With DFT-r2SCAN, we obtain for amorphous zinc indium aluminum oxide (Zn0.65In0.25Al0.1O1.175) (remark: a learned potential made the glass) a low-frequency dielectric constant of 13.9.

Calculations on amorphous indium aluminum tin oxide (In0.62Al0.24Sn0.14O1.57) with DFT-r2SCAN (remark: a learned potential made the glass) yield a low-frequency dielectric constant of 14.4.

Calculations on a-IWO (In:W = 82:18) with DFT-r2SCAN (remark: a learned potential made the glass) yield a low-frequency dielectric constant of 17.6.

Calculations on amorphous Al35La35Si30 oxide with DFT-r2SCAN (remark: a learned potential made the glass) yield a low-frequency dielectric constant of 11.7.

Calculations on amorphous zinc tin aluminum oxide (Zn0.6Sn0.32Al0.08O1.36) with DFT-r2SCAN (remark: a learned potential made the glass) yield a low-frequency dielectric constant of 12.2.

With DFT-r2SCAN, we obtain for amorphous aluminum silicon titanium oxide (Al0.58Si0.34Ti0.08O1.71) (remark: a learned potential made the glass) a low-frequency dielectric constant of 7.90.

Calculations on a-As-Se-S-Te (29 at.% Se, 20 at.% S and 5 at.% Te, balance As) with DFT-r2SCAN (remark: a learned potential made the glass) yield a low-frequency dielectric constant of 11.7.

Calculations on a-Se-As-Te (23 at.% As and 7 at.% Te, balance Se) with DFT-r2SCAN (remark: a learned potential made the glass) yield a low-frequency dielectric constant of 13.3.

Calculations on a-Si31.4Y7.8O33.4N27.4 with DFT-r2SCAN (remark: a learned potential made the glass) yield a low-frequency dielectric constant of 8.96.

With DFT-r2SCAN, we obtain for amorphous silicon sodium zinc oxide (Si0.65Na0.3Zn0.05O1.5) (remark: a learned potential made the glass) a low-frequency dielectric constant of 5.44.

With DFT-r2SCAN, we obtain for a-Si20.8Al15.5La4.5O35N24.3 (remark: a learned potential made the glass) a low-frequency dielectric constant of 10.7.

Calculations on amorphous zinc indium gallium silicon oxide (Zn0.46In0.2Ga0.17Si0.17O1.355) with DFT-r2SCAN (remark: a learned potential made the glass) yield a low-frequency dielectric constant of 11.1.